Calculated properties

## O_i near the interfaces of HfO2 with a SiO2 interlayer on Si(110), 1.1 Å into the amorphous HfO2 from interface 3, the second interface of SiO2 with HfO2, bonded to 3 Hf + 1 O at charge 0, bonded to 2 Hf at charge -2
r2SCAN results
remark: one site in one model; one charge is only metastable; the same calculation in HSE06 missed its lab check
thermodynamic transition level ε(0/-1) relative to the Si valence band maximum: -0.95 eV

## (V_O + 2H) defect near the interface of HfO2 with the Si(001) substrate, 1.1 Å into the amorphous HfO2 from interface 1, the upper (001) face of Si against HfO2
TASK results
remark: one site in one model; the same calculation in HSE06 missed its lab check
thermodynamic transition level ε(+2/0) relative to the Si valence band maximum: 0.69 eV

## H interstitial close to the Si(001)/SiO2 interface, 1.2 Å into the Si from interface 1, bonded to 2 Si at charge +1, bonded to 1 Si at charge -1
HISS results
remark: one site in one model; the same calculation in HSE06 missed its lab check
thermodynamic transition level ε(+1/-1) relative to the Si valence band maximum: 0.96 eV